With ωB97M-V//r²SCAN+rVV10, we obtain for the reaction O-H* + SiH3(NiPr2) → O-SiH3* + HNiPr2 (first ligand exchange) on 4H-SiC(0001), with one OH on each top Si atom (0.98 nm² cell) (remark: r2SCAN+rVV10 missed its lab check on barriers; a higher saddle may lie on the way; a lower path may exist; on the hexagonally stacked one of this polytype's two terraces) an activation energy with respect to the adsorbed reactant of 0.69 eV and an ETS − E(separated reactants) of 0.10 eV.